Computed values

Compound & Symmetry & System & Method & Formation enthalpy [eV] \\
\hline
HfSc$_{6}$MgN$_{8}$ & C2/m & neutral V$_\text{N}$ (next to 2 Hf and 4 Sc), 48-atom host supercell, chemical potentials taken from the elemental phases & PET-OMAD-S+D3(BJ) (machine-learned potential) & 4.42 \\
AgY$_{2}$Mg & Fm$\bar{3}$m & neutral Ag$_\text{i}$, 32-atom host supercell, chemical potentials taken from the elemental phases & PBEsol & 0.93 \\